{"formula": "triclinic ordered Cd0.5Hg0.5Se", "sg": "P1", "case": "V_{Se}^0 (site 4 of 6), 24-atom cell, from the pure elements", "xc": "GGA-PBEsol", "defect formation energy [eV]": 1.70}
{"formula": "rhombohedral ordered Ga0.75Al0.25P0.5As0.5", "sg": "R3m", "case": "V_{P}^0 (site 2 of 2), 32-atom cell, from the pure elements", "xc": "WC", "remark": "doubtful: it includes the strain energy of another functional's geometry", "defect formation energy [eV]": 3.17}
{"formula": "cubic LiRuZn2", "sg": "Fm-3m", "case": "Ru_{Li}^0, 32-atom cell, from the pure elements", "xc": "SevenNet-0 (machine-learned potential)", "defect formation energy [eV]": 0.71}
{"formula": "W2MoN3", "sg": "P-6m2", "case": "neutral N vacancy (next to 6 W), 24-atom cell, from the pure elements", "xc": "PET-OMat-S (machine-learned potential)", "defect formation energy [eV]": 0.42}
{"formula": "tetragonal silver(I,III) oxide (AgO)", "sg": "P42/mmc", "case": "V_{O}^0, 32-atom cell, O-rich", "xc": "SevenNet-l3i5 (machine-learned potential)", "defect formation energy [eV]": 0.52}
{"formula": "GeBi2Te4", "sg": "R-3m", "case": "neutral Ge-on-Te antisite (3-fold site), 28-atom cell, from the pure elements", "xc": "GGA-PBEsol", "remark": "doubtful: it includes the strain energy of another functional's geometry", "defect formation energy [eV]": 1.70}
{"formula": "trigonal ScGe2SbTe5", "sg": "P3m1", "case": "Sb_{Ge}^0 (site 2 of 2), 36-atom cell, from the pure elements", "xc": "rev-vdW-DF2", "defect formation energy [eV]": 0.71}
{"formula": "monoclinic ordered Sc0.8Al0.2N", "sg": "C2/m", "case": "V_{Sc}^0 (site 1 of 2), 30-atom cell, from the pure elements", "xc": "PET-OMat-S (machine-learned potential)", "defect formation energy [eV]": 8.96}
{"formula": "Hf4ZrN5", "sg": "I4/m", "case": "neutral N vacancy (next to 4 Hf and 2 Zr), 30-atom cell, from the pure elements", "xc": "r²SCAN", "defect formation energy [eV]": 3.55}
{"formula": "rocksalt aluminum arsenide", "sg": "Fm-3m", "case": "As_{Al}^0, 54-atom cell, Al-rich", "xc": "LDA", "remark": "doubtful: it includes the strain energy of another functional's geometry", "defect formation energy [eV]": 1.28}
{"formula": "zinc-blende ZnSe", "sg": "F-43m", "case": "neutral Se interstitial, 32-atom cell, Se-rich", "xc": "PET-OMat-S (machine-learned potential)", "defect formation energy [eV]": 2.29}
{"formula": "Zr2MoRh3", "sg": "R-3m", "case": "neutral Rh vacancy, 24-atom cell, from the pure elements", "xc": "LDA", "remark": "doubtful: it includes the strain energy of another functional's geometry", "defect formation energy [eV]": 3.40}
{"formula": "trigonal InAl2BP4", "sg": "P3m1", "case": "V_{Al}^0 (site 1 of 2), 32-atom cell, from the pure elements", "xc": "revPBE", "remark": "doubtful: it includes the strain energy of another functional's geometry", "defect formation energy [eV]": 3.47}
{"formula": "cubic WAl12", "sg": "Im-3", "case": "H_{i}^0, 26-atom cell, Al-rich", "xc": "GGA-PBE", "remark": "doubtful: it includes the strain energy of another functional's geometry", "defect formation energy [eV]": 0.41}
{"formula": "W3MoS5Se3", "sg": "Cm", "case": "neutral S vacancy (site 5 of 5), 24-atom cell, from the pure elements", "xc": "PBE+D3(BJ)", "defect formation energy [eV]": 3.56}
{"formula": "MoSi4C5", "sg": "P3m1", "case": "neutral Si interstitial, 40-atom cell, from the pure elements", "xc": "PET-OMat-S (machine-learned potential)", "defect formation energy [eV]": 1.75}
{"formula": "monoclinic Sn2Si4C5Ge", "sg": "Cm", "case": "C_{i}^0, 36-atom cell, from the pure elements", "xc": "r²SCAN+D3(BJ)-ATM+SOC", "remark": "doubtful: it includes the strain energy of another functional's geometry", "defect formation energy [eV]": 3.67}
{"formula": "trigonal ordered W0.25Mo0.75S1.5Se0.5", "sg": "P3m1", "case": "W_{Mo}^0 (site 2 of 3), 36-atom cell, from the pure elements", "xc": "PET-OMat-S+D3(BJ) (machine-learned potential)", "defect formation energy [eV]": 0.29}
{"formula": "trigonal MgZn2O3", "sg": "P3m1", "case": "V_{Mg}^0 (site 2 of 2), 36-atom cell, from the pure elements", "xc": "LDA", "remark": "doubtful: it includes the strain energy of another functional's geometry", "defect formation energy [eV]": 9.24}
{"formula": "TaMoSSe3", "sg": "P3m1", "case": "neutral Se vacancy (site 2 of 3), 24-atom cell, from the pure elements", "xc": "MACE-MPA-0 (machine-learned potential)", "remark": "doubtful: it includes the strain energy of another functional's geometry", "defect formation energy [eV]": 2.10}
{"formula": "Al2Ga2PSb3", "sg": "Amm2", "case": "neutral Ga-on-Al antisite (next to 2 P and 2 Sb), 32-atom cell, from the pure elements", "xc": "LDA", "remark": "doubtful: it includes the strain energy of another functional's geometry", "defect formation energy [eV]": 0.28}
{"formula": "OsFeNi6", "sg": "C2/m", "case": "neutral Fe-on-Os antisite, 32-atom cell, from the pure elements", "xc": "GGA-PBE", "defect formation energy [eV]": -0.69}
{"formula": "InGa3As4", "sg": "Amm2", "case": "neutral As vacancy (next to 2 Ga and 2 In), 32-atom cell, from the pure elements", "xc": "LDA", "remark": "doubtful: it includes the strain energy of another functional's geometry", "defect formation energy [eV]": 2.33}
{"formula": "trigonal ordered WSe1.5Te0.5", "sg": "P3m1", "case": "Te_{W}^0 (next to 3 Se and 3 Te), 24-atom cell, from the pure elements", "xc": "GGA-PBEsol", "remark": "doubtful: it includes the strain energy of another functional's geometry", "defect formation energy [eV]": 3.65}
{"formula": "monoclinic ordered Sn0.75Si0.25O2", "sg": "C2/m", "case": "V_{Sn}^0 (site 1 of 2), 36-atom cell, from the pure elements", "xc": "MACE-MPA-0 (machine-learned potential)", "defect formation energy [eV]": 10.02}
{"formula": "hexagonal Zr3O", "sg": "P6322", "case": "V_{O}^0, 24-atom cell, Zr-rich", "xc": "GGA-PBE", "remark": "doubtful: it includes the strain energy of another functional's geometry", "defect formation energy [eV]": 0.07}
{"formula": "orthorhombic NbMo", "sg": "Cmmm", "case": "Nb_{Mo}^0, 32-atom cell, Mo-rich", "xc": "MACE-MPA-0 (machine-learned potential)", "defect formation energy [eV]": 0.22}
{"formula": "orthorhombic ordered Ta0.25Nb0.75N", "sg": "Pmm2", "case": "V_{N}^0 (next to 4 Nb and 2 Ta), 32-atom cell, from the pure elements", "xc": "PET-OMAD-S (machine-learned potential)", "defect formation energy [eV]": 3.86}
{"formula": "tetragonal RuAl2", "sg": "I4/mmm", "case": "V_{Al}^0, 27-atom cell, Al-rich", "xc": "GGA-PBE", "remark": "doubtful: it includes the strain energy of another functional's geometry", "defect formation energy [eV]": 2.51}
{"formula": "trigonal Sn2GeSeTe2", "sg": "P3m1", "case": "V_{Sn}^0 (next to 6 Te), 24-atom cell, from the pure elements", "xc": "r²SCAN", "remark": "doubtful", "defect formation energy [eV]": 0.67}
{"formula": "NbMoTe4", "sg": "P-6m2", "case": "neutral Te interstitial, 24-atom cell, from the pure elements", "xc": "r²SCAN+SOC", "remark": "doubtful: it includes the strain energy of another functional's geometry", "defect formation energy [eV]": 2.50}
{"formula": "monoclinic InGaAlP3", "sg": "Cm", "case": "V_{P}^0 (next to 1 Al, 1 Ga and 2 In), under +1.6% of biaxial strain in the (100) plane (on the ordered crystal's own axes), 36-atom cell, from the pure elements", "xc": "GGA-PBEsol", "defect formation energy [eV]": 3.00}